When an In atom (bonded to 5 O; to 6 O without the defect; 2.34 Å from the defect) at an O vacancy holding one H (charge -1; as H on metal; the missing O was bonded to 4 In; nearest metals In at 2.1 Å, In at 2.2 Å, In at 2.3 Å, In at 2.4 Å and Ga at 2.7 Å) in amorphous In-Ga mixed oxide with a molar In-to-Ga ratio of 2:1 is calculated with r²SCAN (remark: such values missed their lab check, which had only other elements; a learned potential made the glass; it may ionize in a larger cell; metals trap two of the electrons, and in HSE06 such forms are almost never as stable as charge +1), the indium-115 quadrupolar coupling C_Q is -222 MHz and the asymmetry parameter η of the electric field gradient tensor is 0.74.
We ran HSE06 on r2SCAN geometries on an In atom (bonded to 6 O; 3.31 Å from the defect) at interstitial H (charge -1; as H on metal; nearest metals Ga at 1.7 Å, In at 1.9 Å, Ga at 3.0 Å, Ga at 3.3 Å and In at 3.3 Å) in amorphous In-Ga mixed oxide with a molar In-to-Ga ratio of 1:2 (remark: such values missed their lab check, which had only other elements; a learned potential made the glass; usually not the lowest form at this charge) and found that its indium-115 quadrupolar coupling C_Q is -315 MHz.
We ran r²SCAN on an In atom (bonded to 6 O; 2.84 Å from the defect) at interstitial H (charge -1; as H on metal; nearest metals In at 1.9 Å, In at 2.0 Å, In at 2.8 Å, In at 3.3 Å and In at 3.6 Å) in a-In2O3 (remark: such values missed their lab check, which had only other elements; a learned potential made the glass; usually not the lowest form at this charge) and found that its indium-115 quadrupolar coupling C_Q is -260 MHz and its asymmetry parameter η of the electric field gradient tensor is 0.76.
We ran r²SCAN on an In atom (bonded to 5 O; 2.97 Å from the defect) at interstitial H (charge +1; as a hydroxyl; nearest metals Ga at 2.2 Å, Zn at 2.4 Å, Zn at 2.6 Å, Ga at 2.9 Å and In at 2.9 Å) in amorphous In-Ga-Zn oxide (In:Ga:Zn = 2:1:3) (remark: such values missed their lab check, which had only other elements; a learned potential made the glass) and found that its indium-115 quadrupolar coupling C_Q is 173 MHz and its asymmetry parameter η of the electric field gradient tensor is 0.50.